First-principles data

Q: What does PBEsol+D3 give for P on the Se site (site 1 of 4) in trigonal In3GaSe4 (P3m1) (1-in-16 replacement) (remark: doubtful)?
A: The total magnetization of the cell is 0.454 Bohr magnetons and the maximum atom-resolved spin moment is 0.078 Bohr magnetons.

Task: estimate the DFT (PBE) result for Al on the Zn site in tetragonal Sr2ZnN2 (I4/mmm) (1-in-5 replacement).
Answer: total magnetization of the cell 0.912 Bohr magnetons and maximum atom-resolved spin moment 0.260 Bohr magnetons

Task: estimate the PBEsol+D3(BJ) result for Cu substituting for Mg in MgCdSSe (P3m1) (1 in 9).
Answer: total magnetization of the cell 0.992 Bohr magnetons and maximum atom-resolved spin moment 0.309 Bohr magnetons

Q: What does DFT-LDA give for N on the O site (3-fold site) in monoclinic Mg2C2O3S3 (C2) (1-in-9 replacement)?
A: The total magnetization of the cell is 1 Bohr magnetons and the maximum atom-resolved spin moment is 0.446 Bohr magnetons.